Simulation summary

1. ordered Hg0.5Cd0.5Te0.5Se0.5 (space group R3m, No. 160): HSE06 with spin-orbit coupling ΔE_g (smallest vertical gap minus band gap, HSE06 with SOC) 0.00 eV, HSE06 band gap reduction due to spin-orbit coupling 0.30 eV
2. calcium metasilicate (CaSiO3) (space group Pbca, No. 61): HSE06 with spin-orbit coupling ΔE_g (smallest vertical gap minus band gap, HSE06 with SOC) 0.00 eV, HSE06 band gap reduction due to spin-orbit coupling 0.00 eV
3. Ga4GeSb2Te (space group I-42m, No. 121): HSE06 with spin-orbit coupling ΔE_g (smallest vertical gap minus band gap, HSE06 with SOC) 0.00 eV, HSE06 band gap reduction due to spin-orbit coupling 0.22 eV
4. gamma-tin nitride: HSE06 with spin-orbit coupling ΔE_g (smallest vertical gap minus band gap, HSE06 with SOC) 0.00 eV, HSE06 band gap reduction due to spin-orbit coupling 0.00 eV
5. HgIn2Se4 (space group I-4): HSE06 with spin-orbit coupling ΔE_g (smallest vertical gap minus band gap, HSE06 with SOC) 0.00 eV, HSE06 band gap reduction due to spin-orbit coupling 0.14 eV
6. YSb3S6 (space group P21/m, No. 11): HSE06 with spin-orbit coupling ΔE_g (smallest vertical gap minus band gap, HSE06 with SOC) 0.02 eV, HSE06 band gap reduction due to spin-orbit coupling 0.03 eV
7. CdAlSbTe (space group Pca21, No. 29): HSE06 with spin-orbit coupling ΔE_g (smallest vertical gap minus band gap, HSE06 with SOC) 0.00 eV, HSE06 band gap reduction due to spin-orbit coupling 0.23 eV
8. CsAgGeF6 (space group P312, No. 149): HSE06 with spin-orbit coupling ΔE_g (smallest vertical gap minus band gap, HSE06 with SOC) 0.00 eV, HSE06 band gap reduction due to spin-orbit coupling 0.12 eV
9. AgInGeSe4 (space group I-4, No. 82): HSE06 with spin-orbit coupling ΔE_g (smallest vertical gap minus band gap, HSE06 with SOC) 0.00 eV, HSE06 band gap reduction due to spin-orbit coupling 0.12 eV
10. Ca2Hf7O16 (space group R-3, No. 148): HSE06 with spin-orbit coupling ΔE_g (smallest vertical gap minus band gap, HSE06 with SOC) 0.03 eV, HSE06 band gap reduction due to spin-orbit coupling 0.00 eV
11. β-SnSe (space group Cmcm): HSE06 with spin-orbit coupling ΔE_g (smallest vertical gap minus band gap, HSE06 with SOC) 0.22 eV, HSE06 band gap reduction due to spin-orbit coupling 0.03 eV
12. AgHg2GaTe4 (space group I-42m, No. 121): HSE06 with spin-orbit coupling ΔE_g (smallest vertical gap minus band gap, HSE06 with SOC) 0.00 eV, HSE06 band gap reduction due to spin-orbit coupling 0.28 eV
13. ordered Mg0.2Hg0.8Te (space group I-4, No. 82): HSE06 with spin-orbit coupling ΔE_g (smallest vertical gap minus band gap, HSE06 with SOC) 0.00 eV, HSE06 band gap reduction due to spin-orbit coupling 0.30 eV
14. In2S5 (space group C2/m, No. 12): HSE06 with spin-orbit coupling ΔE_g (smallest vertical gap minus band gap, HSE06 with SOC) 0.25 eV, HSE06 band gap reduction due to spin-orbit coupling 0.00 eV